Simulation summary

* CuGe₂As₃ in Cc, no. 9: PBEsol+U calculated E_gap 0.00 eV
* Ti₄AlN₃ MAX phase, biaxially strained by +3% in the (101̄0) plane: HSE06 strain-induced change in total energy 26.99 meV atom⁻¹, average in-plane stress (tensile positive) 12.31 GPa